{"compound": "Mn2CoZn", "space_group": "F-43m, cubic", "method": "LDA", "remark": "not the ground state; doubtful", "net spin moment [μB/atom]": 0.29}
{"compound": "VSe2", "space_group": "R3m", "system": "on the lattice of TaSe2", "method": "r²SCAN+D3(BJ)", "net spin moment [μB/atom]": 0.35}